At the GGA-PBE level, Ba₂PbSnO₆ (Fm3̄m) shows a bulk modulus K of 114 GPa.
According to GGA-PBE, MoB-type WB has an average DOS within approximately ±0.2 eV of the Fermi level of 0.298 states/eV per atom.
According to r2SCAN meta-GGA, BaAl₄ (I4/mmm) has a mean atomic volume of 24 A^3/atom.
According to r2SCAN meta-GGA, quaternary Heusler MnCoNiSn (F4̄3m) has an average DOS within approximately ±0.2 eV of the Fermi level of 0.236 states/eV per atom, an average v_F of 7.392 10⁵ m/s, an electron spin polarization in an energy window around E_F of 30.18 % and a maximum site-projected spin moment of 3.828 μB.
At the GGA-PBE level, anatase-type ZrO₂ (I4₁/amd) (-1% biaxial strain in the (110) plane) shows a calculated energy gap of 3.9 eV. When ZrO2 (phase not stated) is measured, the band gap is 5.8 eV (gate oxide).
At the GGA-PBEsol level, Al2PSb (P4/mmm) shows an average DOS within approximately ±0.2 eV of the Fermi level of 0.476 states/eV per atom.
According to GGA-PBE, MnNi₂Si (Fm3̄m) has a net spin moment of 0.9 μB per atom.
At the GGA-PBEsol level, Al₈C₄S₃O (R3m) (+1.5% biaxial strain in the (0001) plane) shows an E_strained − E_unstrained of 5.809 meV per atom and a direction-averaged in-plane stress σ_ip (positive for tension) of 4.231 GPa.
According to HSE06@PBE, a nanosheet of PbO (+3% uniaxial strain in its plane, at right angles to a shortest lattice vector, other dimensions held) has a conduction band minimum below the vacuum level of 1.9 eV.
According to HSE06 hybrid DFT, ordered Hf₀.₅Ti₀.₅O₂ (I4̄m2) (+1% biaxial strain in the (001) plane) has a calculated smallest direct gap of 4.025 eV.
At the EAM (force field) level, CoPtNi (P3m1) (-0.75% uniaxial strain along [11-20]) shows a mean atomic volume of 12 A^3/atom.
According to WC, YGaAl2N4 (P3m1) has a harmonic mean of the directional hole effective masses of 0.849 m_0.
At the GGA-PBE level, Ti₅V₂C₂N₅ (R3m) shows a calculated energy gap of 0.0 eV.
At the TPSS level, YLuSi₂O₇ (C2) (+0.8% uniaxial strain along [001]) shows a mean atomic volume of 13 A^3/atom.
At the DFT-LDA level, PtFe (Pm-3m) (remark: not the ground state) shows a mass density of 15.74 g/cm3, an average nearest-neighbor distance of 2.581 Å, a lattice parameter a of 2.980 Å and an avg. NN distance at the Pt site (8 neighbors) of 2.581 Å. In the lab, PtFe (P4/mmm) shows a density of 15.5 g/cm³ (equiatomic permanent-magnet alloy).
At the r2SCAN meta-GGA level, a nanosheet of PbI₂ shows a calculated smallest direct gap of 3.283 eV.